tetragonal TiV2Si2 (No. 127)
functional: r²SCAN
basal-plane resistivity due to electron-phonon scattering at 300 K: 55.18 μΩ-cm
phonon resistivity ρph parallel to c at T = 300 K: 31.56 μΩ-cm
electron-phonon mass enhancement parameter λ: 0.235
300 K electron mean free path: 7.278 nm

tetragonal MgCo2B2 (No. 139)
functional: MACE-MPA-0 (machine-learned potential)
formation energy per atom: -0.3 eV/atom